{"formula": "monoclinic CsClF2", "sg": "C2/m", "case": "neutral F vacancy, 32-atom cell", "xc": "DFT (LDA)", "net spin moment of the cell [μB]": 1, "largest spin moment on one atom [μB]": 0.610}
{"formula": "tetragonal NpOSe", "sg": "P4/nmm", "case": "(1 0 0) surface plane, 3.8 Å film", "xc": "PBEsol+U", "ionization energy [eV]": 5.90}
{"formula": "ScOBr", "case": "neutral O vacancy in a sheet, 24-atom cell", "xc": "HSE12", "remark": "doubtful", "computed widest gap near the Fermi level [eV]": 2.488}
{"formula": "TaNbCAs", "sg": "P-6m2", "xc": "hybrid DFT (HSE06)", "density of states within about 0.4 eV of the Fermi level [states/eV per atom]": 0.277}
{"formula": "D022 NbAl3", "sg": "I4/mmm", "case": "(100) surface, 7.6 Å film", "xc": "hybrid DFT (HSE06)", "remark": "doubtful: it includes the strain energy of another functional's geometry", "surface energy [J/m2]": 2.23}
{"formula": "M'-gadolinium orthotantalate", "xc": "hybrid DFT (HSE06)", "computed widest gap near the Fermi level [eV]": 5.678, "computed gap between filled and empty levels [eV]": 5.678, "largest spin moment on one atom [μB]": 6.936}
{"formula": "h-barium titanium oxide", "case": "As incorporated on the O sublattice (site 1 of 2), 1 in 18", "xc": "N12-SX", "remark": "doubtful", "computed widest gap near the Fermi level [eV]": 1.022, "net spin moment of the cell [μB]": 0.333, "largest spin moment on one atom [μB]": 0.113, "measured": "undoped BaTiO3 (perovskite, P4mm): band gap = 3.3 eV (approximate)"}
{"formula": "Na2HgF4", "sg": "C2/m", "case": "(001) surface, 5.1 Å film", "xc": "vdW-DF3-opt2", "ionization energy [eV]": 6.68}
{"formula": "ScPtPdIn", "sg": "F-43m", "case": "(110) surface, 4.6 Å film", "xc": "DFT (r2SCAN)", "mean distance to the nearest neighbour [Å]": 2.663, "distance between the film's outermost nuclei [Å]": 2.618, "shortest distance between two atoms [Å]": 2.607}
{"formula": "orthorhombic ordered Si0.5Ge0.1Sn0.4", "sg": "Imm2", "xc": "hybrid DFT (HSE06)", "computed widest gap near the Fermi level [eV]": 0.516, "computed gap between filled and empty levels [eV]": 0.516}
{"formula": "TaMo2", "sg": "P-3m1", "case": "neutral B interstitial, 36-atom cell, Mo-rich", "xc": "hybrid DFT (HSE06)", "remark": "doubtful: it includes the strain energy of another functional's geometry", "defect formation energy [eV]": 0.97}
{"formula": "triclinic Cs3MnO3", "sg": "P1", "case": "neutral Cs vacancy (5-fold site), 28-atom cell, from the pure elements", "xc": "DFT (LDA)", "remark": "doubtful: it includes the strain energy of another functional's geometry", "defect formation energy [eV]": 1.01}
{"formula": "triclinic Sc8Hf2Zr", "sg": "P-1", "case": "Ta incorporated on the Sc sublattice (next to 2 Hf, 9 Sc and 1 Zr), 1 in 24", "xc": "hybrid DFT (HSE06)", "density of states within about 0.4 eV of the Fermi level [states/eV per atom]": 1.049}
{"formula": "hexagonal titanium digermanide", "sg": "P6_222", "case": "(11-20) surface plane, 10.6 Å film", "xc": "DFT (r2SCAN)", "surface energy [J/m2]": 1.48}
{"formula": "hexagonal CaNi3CuB", "sg": "P6/mmm", "case": "Cd incorporated on the Cu sublattice, 1 in 6", "xc": "DFT (r2SCAN)", "lattice constant a [Å]": 5.087, "lattice constant c [Å]": 6.820, "mean distance from the doped site to its 6 nearest neighbours [Å]": 2.581, "change in volume per atom [%]": 2.052}
{"formula": "tetragonal Sr2Au4AgSn3", "sg": "P-4m2", "case": "neutral Sr on the Sn site (5-fold site), 30-atom cell, from the pure elements", "xc": "WC", "remark": "doubtful: it includes the strain energy of another functional's geometry", "defect formation energy [eV]": 0.56}
{"formula": "cubic manganese metal", "sg": "Pm-3n", "case": "(1 1 1) surface plane, 4.1 Å film", "xc": "DFT-PBEsol", "remark": "doubtful", "surface energy [J/m2]": 3.22}
{"formula": "4H-barium ruthenium trioxide", "sg": "P6_3/mmc", "case": "Bi incorporated on the Ru sublattice, 1 in 8", "xc": "DFT (LDA)", "remark": "doubtful: it includes the strain energy of another functional's geometry", "substitution energy [eV]": 1.61}
{"formula": "tetragonal Hf4ZrC4", "sg": "I4/m", "case": "P incorporated on the C sublattice, 1 in 16", "xc": "DFT-PBEsol", "density of states within about 0.4 eV of the Fermi level [states/eV per atom]": 0.298}
{"formula": "orthorhombic Si2CGe", "sg": "Pmc2_1", "case": "neutral Ge on the Si site (site 3 of 4), 32-atom cell", "xc": "DFT (r2SCAN)", "density of states within about 0.4 eV of the Fermi level [states/eV per atom]": 0.068}
{"formula": "monoclinic La8As3PSe4", "sg": "C2", "xc": "PET-OMAD-S (machine-learned potential)", "transverse speed of sound in a polycrystal [km/s]": 1.781, "elastic Debye temperature [K]": 197.0}
{"formula": "AlB2", "sg": "P6/mmm", "case": "As substituting for Al, 1 in 18", "xc": "DFT (LDA)", "density of states within about 0.4 eV of the Fermi level [states/eV per atom]": 0.117}
{"formula": "monoclinic Ba2Sr2SnS5", "sg": "Cm", "xc": "DFT (r2SCAN)", "energy of formation [eV/atom]": -2.01}
{"formula": "tetragonal CuCd2GaTe4", "sg": "I-42m", "case": "Zn incorporated on the Cd sublattice, 1 in 8", "xc": "DFT (r2SCAN)", "computed widest gap near the Fermi level [eV]": 0.801, "computed gap between filled and empty levels [eV]": 0.801}